First-principles data

Within LDA, Fe2Al (I41/amd) is found to have a density of states within about 0.4 eV of the Fermi energy of 0.918 states/eV per atom, a near-E_F spin polarization of -47.55 % and a highest spin moment of any atom of 2.180 Bohr magnetons. Within HSE, the trigonal Li2BaCaP2 (11-20) surface (P-3m1, #164) (4.4 Å thick) is found to have a mean NN distance of 2.616 Å, a height difference between the highest and lowest nuclei in the film of 2.552 Å and a smallest interatomic separation of 2.459 Å. Within HSE, the orthorhombic ZrPtGa2 (001) surface (Pnma, #62) (4.9 Å thick) is found to have a density of states within about 0.2 eV of the Fermi energy of 0.425 states/eV per atom. the tetragonal Ca3ZrPd4 (110) surface (P4/mmm, #123) (4.8 Å thick) was studied in r²SCAN, where its surface energy γ equals 0.85 J/m2. In substituting for Sr in SrAl4O7 (C2/c) (1 in 4) was studied in GGA-PBEsol, where its net magnetic moment of the simulation cell (spin only) equals 0.999 Bohr magnetons and its highest spin moment of any atom equals 0.285 Bohr magnetons. the monoclinic ScGaO3 (001) surface (C2/c, #15) (10.6 Å thick) was studied in GGA-PBEsol, where its surface energy γ equals 1.34 J/m2. the monoclinic Y3Cu4Si2 (110) surface (C2/m, #12) (7.6 Å thick) was studied in HISS, where its theoretical E_gap equals 0.00 eV. tetragonal Cu4Ni (I4/m, #87) was studied in r2SCAN+rVV10, where its density of states within about 0.4 eV of the Fermi energy equals 0.467 states/eV per atom. Within GGA-PBEsol, orthorhombic Ag2SnSe3 (Cmc21, #36) (remark: without LO-TO splitting) is found to have a maximum zone-center phonon frequency (no LO-TO splitting) of 238 cm^-1. Within r²SCAN, S-site P (next to 2 Cd and 2 Hg) in tetragonal Cd2HgZnS4 (P-4m2, #115) (on 1 of 16 sublattice sites) is found to have a unit-cell parameter a of 4.034 Å, a unit-cell parameter c of 11.80 Å, a doped-site bond distance d_avg, averaged over the 4 nearest neighbours of 2.480 Å and a relative change in mean atomic volume of -0.225 %. In-site Ru in monoclinic indium digermanate (on 1 of 6 sublattice sites) was studied in GGA-PBEsol, where its net magnetic moment of the simulation cell (spin only) equals 1.074 Bohr magnetons and its highest spin moment of any atom equals 0.709 Bohr magnetons. Within GGA-PBEsol, the tetragonal TiVAl2 (100) surface (I4/mmm, #139) (5.8 Å thick) is found to have a surface energy γ of 1.97 J/m2. Sc-site Hf (site 2 of 5) in tetragonal Mg3Sc12Zr (P4/mmm, #123) (on 1 of 24 sublattice sites) was studied in optB88-vdW (remark: doubtful: it includes the strain energy of another functional's geometry), where its substitutional energy equals 0.02 eV. Bi-site Se (site 2 of 2) in rhombohedral barium bismuth oxide (R3, #146) (on 1 of 8 sublattice sites) was studied in TPSSh, where its net magnetic moment of the simulation cell (spin only) equals 1 Bohr magnetons and its highest spin moment of any atom equals 0.156 Bohr magnetons. rhombohedral TaNb2C2 (R-3m, #166) was studied in PET-OMat-S (machine-learned potential), where its elastic constant C44 equals 101.5 GPa, its Poisson's ratio (Voigt–Reuss–Hill average) equals 0.290, its polycrystalline P-wave velocity equals 6.355 km/s, its polycrystalline transverse sound velocity equals 3.458 km/s and its Debye temperature (elastic) equals 487.7 K. cubic Mn4Ru8SbAs3 (Pm-3m, #221) was studied in MACE-MPA-0 (machine-learned potential), where its polycrystalline shear modulus in the Voigt-Reuss-Hill approximation equals 72.56 GPa, its modulus of elasticity (Hill average) equals 196.3 GPa, its Γ-point frequency of the computational cell's topmost phonon branch equals 240.8 cm^-1, its energy relative to the composition-weighted average of MnRu2Sb and MnRu2As in their Fm-3m forms equals 4.289 meV per atom, its Poisson's ratio (Voigt–Reuss–Hill average) equals 0.352 and its polycrystalline P-wave velocity equals 5.619 km/s. As substituting for Sb (next to 4 Ga and 2 Sb) in In2Ga3Sb5 (F222) (1 in 15) was studied in r²SCAN, where its density of states within about 0.4 eV of the Fermi energy equals 0.383 states/eV per atom. Within r2SCAN+rVV10, F substituting for O (4-fold site) in Co4B6O13 (I-43m) (1 in 26) (remark: not the ground state) is found to have a theoretical largest energy gap near the Fermi level of 1.573 eV and a theoretical E_LUMO − E_HOMO of 0.000 eV. Sc-site Nb (next to 10 Al and 3 Cu) in orthorhombic Sc2PdCuAl4 (Amm2, #38) (on 1 of 8 sublattice sites) was studied in r²SCAN, where its density of states within about 0.4 eV of the Fermi energy equals 0.372 states/eV per atom. Ba-site Rb in NiAs-type baria (on 1 of 18 sublattice sites) was studied in GGA-PBEsol, where its substitutional energy equals 3.61 eV. orthorhombic Nb2WSiGe (Pmc21, #26) was studied in GGA-PBEsol, where its density of states within about 0.4 eV of the Fermi energy equals 0.600 states/eV per atom, its polycrystalline shear modulus in the Voigt-Reuss-Hill approximation equals 117.7 GPa, its modulus of elasticity (Hill average) equals 299.1 GPa, its Γ-point frequency of the computational cell's topmost phonon branch equals 422.6 cm^-1, its energy relative to the composition-weighted average of Nb2WSi2 and Nb2WGe2 in their P4/mbm forms equals 0.447 meV per atom and its Poisson's ratio (Voigt–Reuss–Hill average) equals 0.270. K-site Ba in monoclinic Rb3KAg2Sb2 (Pm, #6) (on 1 of 4 sublattice sites) was studied in HSE (remark: doubtful), where its substitutional energy equals 0.13 eV. A neutral Ge-site vacancy (site 11 of 13) in monoclinic Sn2Ge13Si (Cm, #8) (32-atom host supercell) was studied in r²SCAN, where its average outward displacement of the defect's nearest neighbors equals -0.261 Å and its largest host-atom relaxation distance equals 0.440 Å. C substituting for Si in Ni2SiO4 (Fd-3m) (1 in 4) was studied in r2SCAN+rVV10, where its theoretical largest energy gap near the Fermi level equals 2.058 eV and its theoretical E_LUMO − E_HOMO equals 2.058 eV.